Computed values

compound, symmetry, case, method, remark, surface energy per unit area [J/m^2], experiment
(11-20) TiSi₃C₄ surface, "P3m1, no. 156", 4.7 Å slab, AM05, doubtful: it includes the strain energy of another functional's geometry, 2.59, -
(11-20) PdAu surface, "R-3m, no. 166", 5.7 Å slab, CHGNet 0.3.0 (machine-learned potential), -, 0.82, -
(11-20) ZnInAlO₄ surface, "R3m, no. 160", 8.2 Å slab, PBE+D3(BJ), doubtful: it includes the strain energy of another functional's geometry, 1.33, -
(100) Y₂Pd₂Pb surface, "P4/mbm, no. 127", 7.7 Å slab, PET-OMAD-S (machine-learned potential), -, 1.15, -
MnFeO2, I41/amd, "(001) surface, 6.7 Å film", PBE, -, 0.43, -
(001) alpha-PbO2-type TiO₂ surface, -, 4.9 Å slab, SevenNet-l3i5 (machine-learned potential), -, 0.76, "TiO2 (rutile, P42/mnm): mean surface energy = 2.2 J/m² (calorimetry)"
(10-10) ZrN surface, "P6₃/mmc, no. 194", 8.2 Å slab, PBE, doubtful: it includes the strain energy of another functional's geometry, 2.04, -
(100) GaAl₂ surface, "C2/m, no. 12", 21.1 Å slab, PBEsol, -, 0.76, -
TiS, P-6m2, "(11-20) surface, 8.2 Å film", BLYP, doubtful: it includes the strain energy of another functional's geometry, 1.18, -
(10-10) AlCu surface, "R-3m, no. 166", 4.0 Å slab, PBE, -, 1.11, -
(100) TaWN₂ surface, "Pmn2₁, no. 31", 6.1 Å slab, r2SCAN, doubtful: it includes the strain energy of another functional's geometry, 1.01, -
Ni2GeSi, P21, "(001) surface, 4.6 Å film", LDA, -, 0.94, -